[PET-OMat-S (machine-learned potential)] Al10AsP7Sb2 in Pm: isotropic aggregate VS = 3.204 km/s, Debye temperature ΘD from the average sound velocity = 406.0 K